DFT results

We ran DFT-PBEsol on hexagonal La2LiZnSi2 [P-6m2, hexagonal] and found that its resistivity at 300 K is 81.7 μΩ cm.